compound & case & theory & remark & result \\
\hline
reaction Ir(EtCp)(cod)* → Ir(cod)* + (EtCp)* on Ir(111) precovered with 1.2 (EtCp) per nm² & 1.61 nm² cell, cod: 1,5-cyclooctadiene & optB88-vdW//rev-vdW-DF2 & the same calculation in rev-vdW-DF2 missed its lab check on clean surfaces' barriers; the barrier may be too high, as the path starts above the reactants' lowest state; the saddle is mainly another motion than the bond's breaking; it binds differently on the clean surface; the clean surface's value is doubtful & energy of the transition state less that on the clean surface, both relative to the gas 0.26 eV \\
aqueous conversion of [Sn(C2H8NO)(OH)(H2O)3]²⁺ (roughly square pyramidal, singlet, ligand bound by 1 alcohol OH, protonated at amine N and coordinated alcohol O) to [Sn(C2H7NO)(H2O)3]²⁺ (square pyramidal, singlet, ligand bound by 1 alcohol OH and 1 amine N, protonated at coordinated alcohol O) & balanced by liquid water; ligand, in any protonation state: ethanolamine & LC-ωPBE-D3(BJ)/SMD//B3LYP-D4 with no outer waters & not checked against measurements & standard Gibbs energy change at 25 °C -5.8 kJ/mol \\